A defect pair of a vacant O site and a C-for-O substitution in ferroelectric orthorhombic hafnium oxide (C1-symmetric defect at the 3-fold O site, q = -4) was studied in HSE06 at r²SCAN's lattice, where its mean separation of the defect's carbon atom from 3 neighbouring hafnium atoms equals 2.076 Å.